First-principles data

According to r²SCAN+rVV10, HgSn₈ (#166) has an incompressibility of 41 GPa.
According to r2SCAN meta-GGA, Cu3Zn2O5 (C2/m) has a formation enthalpy of -1.0 eV/atom.